When the saddle point for the gas-phase Ga(CH3)(NH2)2 + NH3 → Ga(NH2)3 + CH4 protonolysis reaction (reaction path with spin multiplicity 1) is calculated with ωB97X-D3(BJ), the length of the breaking Ga–C bond is 2.27 Å, the Ga-C Mayer bond order (breaking bond) is 0.52, the length of the breaking H–N bond is 1.32 Å, the H-N Mayer bond order (breaking bond) is 0.40, the r_Ga–N (forming bond) is 1.98 Å and the Mayer bond index for the forming Ga-N bond is 0.69.